hexagonal MoSe2(0001) with a trigonal Er2O2Se(0001) overlayer was studied in r2SCAN+rVV10, where its work of separation equals 0.38 J/m2, its minimum interfacial distance equals 3.09 Å and its dipole potential step across the interface equals 0.05 eV.
Within r2SCAN+rVV10, orthorhombic Co2Si(001) with an orthorhombic CrB(021) overlayer is found to have a work of separation of 5.82 J/m2, a minimum interfacial distance of 1.86 Å and a contact potential difference Φ(film) − Φ(substrate) of 0.59 eV.
P21/m ZrTe3(001) on I-42m Cu2CdSnS4(001) was studied in r2SCAN+rVV10 (remark: this method failed a lab check: work of separation), where its work of separation equals 0.39 J/m2.
I4/mmm ZrAl3(001) on Ibam Na3AgO2(001) was studied in r2SCAN+rVV10, where its minimum interfacial distance equals 1.94 Å and its dipole potential step across the interface equals 3.74 eV.